- Sr3YCoO6 [R-3c]: r2SCAN net magnetization 0.00 μB/atom
- Al2ScTe4 [R-3m]: r²SCAN+rVV10 volume 31.0 Å3/atom
- HfO4Te [P21/c]: r²SCAN+D4 ρ_calc 8.18 g/cm3
- Cu7Rb2S4Te2 [Cmm2]: r2SCAN E_f -0.49 eV/atom
- F6InSc [P2/c]: r²SCAN+rVV10 E_f -3.55 eV/atom
- AlPt2Zn(110) [Fm-3m]: r2SCAN E_surf 1.19 J m⁻²
- IrNa2Sb2Ta [P-4m2]: r²SCAN+rVV10 volume 22.4 Å3/atom
- Cs3Sr2Al10Ge2 [I4/mmm]: r²SCAN+rVV10 computed band gap Eg 0.00 eV
- AlO24Rh5V6 [C2/m]: LDA ρ_calc 5.00 g/cm3
- NdS3Tm [Cmcm]: r2SCAN E_f -2.42 eV/atom
- silicon containing 10^19.65 Ga atoms/cm³ and 10^16 P atoms/cm³, heat-treated at 600 °C following growth in a 10^−4 bar hydrogen ambient at 1200 °C: HSE (25% exact exchange in Si, 33% in Ge) acceptor transition level relative to the VBM 0.0513 eV
- Pt3Ga7 [Im-3m], (111) surface: r2SCAN E_surf 0.98 J m⁻²
- ⅓ Cl + ⅓ H + ⅓ SiH3 on Si(111) at −2% strain: VASP (HSE06) surface ionization potential 5.16 eV, vacuum level relative to the conduction band minimum 4.21 eV
- LuOF [F-43m]: r2SCAN E_f -4.08 eV/atom
- 4H-carborundum: r2SCAN net magnetization 0.00 μB/atom
- CaCdClF3 [P4/nmm]: r²SCAN+rVV10 net magnetization 0.00 μB/atom
- BaLaRh4(100) [F-43m]: PBE workfunction 2.76 eV
- β-cuprous azide: r²SCAN+rVV10 E_f 0.50 eV/atom; vs measured: CuN3 (I41/a): formation enthalpy = 280 kJ/mol
- 60 nm of Si with 4×10²⁰ cm⁻³ P on 1×10¹⁸ cm⁻³ B, after 0.001 s at 1250 °C with 0.62 times the interstitials: r²SCAN solubility by mass action in a pair-diffusion simulation electrically active surface concentration 29.9 10¹⁹ cm⁻³
- AgBrSeTl2 [Pnma]: HSE06+D3 E_f -0.43 eV/atom
- Ba2CuO3 [Immm]: r2SCAN ρ_calc 6.28 g/cm3, decomposition energy ΔEd (compound minus competing phases) -26 meV atom⁻¹, cohesive energy of the solid 4.94 eV/atom
- B2Ru3Th(11-21) [P6/mmm]: RPBE RPBE molecular adsorption energy of N2 -0.81 eV, DFT-RPBE energy of side-by-side N2 dissociation products -1.44 eV
- BaK2N8V4 [P4mm]: r2SCAN ρ_calc 3.81 g/cm3, cohesive energy of the solid 5.02 eV/atom, density of states at the Fermi level 0.019 per eV per atom
- SiHCl3, 300 °C: B3LYP-D3(BJ) saddle energies with OrbMol vibrations in transition-state theory and a hole-coating simulation log₁₀(exposure to coat the hole/(Pa·s)) 2.80